First-principles data

Compound, Symmetry, Case, Theory, Remark, Result
MoCl2 on C/Mo(110) at an C precoverage of 5.3 atoms/nm², -, surface cell area 1.12 nm², r2SCAN+rVV10//rev-vdW-DF2, the same calculation in rev-vdW-DF2 missed its lab check on clean surfaces; the surface itself rearranges; the layer has a lower arrangement that the search missed, "formation energy (against Mo(s), HCl(g) and H2(g)) -3.23 eV; change in adsorption energy from the clean surface (positive if weaker) -0.14 eV"
non-crystalline WO3 bearing 4.1 surface OH per nm² to mimic the native oxide of W metal in comparison with non-crystalline SiO2 bearing 4.1 surface OH per nm², -, "initial uptake of bis(cyclopentadienyl)dihydridomolybdenum with no inhibitor, p_precursor = 10 Pa", transition-state theory on rev-vdW-DF2//r2SCAN+rVV10 (no better than guessing on published processes), "this method missed its lab check on sticking probabilities; first steps on ideal surfaces, not a film's selectivity; one patch of a glass that a learned potential made; the slab has a lower form; this approach missed its lab check on selectivity; uptake on SiO2 may be too high", log10 of the uptake rate on oxidised W over that on SiO2 (350 °C) 2.0
gaseous SiMe2(OEt)2⁺, -, "doublet, cation of: diethoxydimethylsilane", ωB97X-D3(BJ), -, O-Si-O angle 115 degrees
interstitial B in the Al(111) subsurface, -, "2.0 × 10¹⁴ B atoms/cm², most stable position in the 2.15–4.3 Å depth range", r2SCAN+rVV10 on rescaled rev-vdW-DF2 geometries, "the same calculation in rev-vdW-DF2 missed its lab check on pure metals; reference state: a whole plane shifted sideways, so it may depend on the slab's size", energy relative to B on the surface -0.35 eV
gaseous YF2, -, name: yttrium difluoride, ωB97M-V without VV10//ωB97X-D3(BJ), -, dipole moment 2.86 D
gaseous SbH2(NHMe)⁺, -, "doublet, cation of: dihydrido(methylamido)antimony", ωB97X-D3(BJ), -, Sb-H distance (center to ligand) 1.693 Å; Sb-N distance 2.087 Å; H-Sb-H angle 96 degrees; smallest H-Sb-N angle 90 degrees; largest H-Sb-N angle 91 degrees
ScF3(100) surface at a six-coordinate site, -, "reaction ScCl2* + F* → Sc vacancy + ScFCl2(g) at a top Sc atom (originally bonded to 6 F), 1.62 nm² surface cell", RPBE//r2SCAN+rVV10, not checked against measurements; includes a rearrangement of the surface; the vacancy's form may be peculiar to r2SCAN+rVV10, desorption energy of the etch product 3.57 eV
beta-gallia, #12, "substitutional iron impurity at the gallium site, ground-state configuration in each charge state", r²SCAN, not checked against measurements, relaxation volume (charge 0) 1.9 Å³
pristine (0001) facet of α-phase Al2O3, -, "C atom (bonded to 3 H and Ga; C-Ga 1.99 Å) of intact adsorbed GaMe3, surface coverage 0.73 nm⁻²", r2SCAN on r2SCAN+rVV10 geometries, "at best metastable, as a reacted form is lower", "Bader charge of C (ground state) -0.44 e; Bader charge of C (with the core hole, counting its charge) -1.23 e; adsorbate's gain of Bader electrons with the core hole (which overstates the charge transfer) 0.14"
NH2OH-induced Hf-O bond rupture in the Hf(OH)3-OHf(OH)3 cluster model of HfO2 in aqueous media with the reagent's O as the donor atom, -, "3 additional explicit H₂O, etchant at 1 mol L⁻¹, path starting with binding of the new group at the metal center", PBE0-D3(BJ)/SMD//B3LYP-D4, "this method missed its lab check; includes the metal's uptake of water; the metal may hold too few waters; forms with a further bridge, which can be much lower, were left out", Gibbs energy of the product complex relative to the separated reactants (25 °C) -49.4 kJ/mol
surface reaction CF3C(O)2CHC(CF3)O_ads → CF2C(O)CHC(CF3)(O)O_ads + F_ads on single-crystal Cu(111), -, -, rev-vdW-DF2, this method missed its lab check, activation barrier from the adsorbed reactant 1.04 eV
gas-phase electron-impact dissociative ionization Te(OH) + e⁻ → OH⁺ + Te + 2e⁻, -, -, ωB97M-V//ωB97X-D3(BJ), not checked against measurements, thermochemical threshold energy at 0 K 15.58 eV